{"formula": "monolayer SnSe (SnS type)", "case": "at +1% biaxial strain, in a form with the polar displacement turned along the zigzag axis, on the polar form's lattice", "xc": "DFT (r2SCAN)", "remark": "not checked against measurements", "energy difference ΔE relative to the polar phase [meV per 4-atom cell]": 163.60}
{"formula": "an SnS-type monolayer of GeS", "case": "at -1% biaxial strain, in a form with no polar shift, on the polar form's lattice", "xc": "DFT (PBEsol)", "remark": "not checked against measurements", "energy difference ΔE relative to the polar phase [meV per 4-atom cell]": 79.07}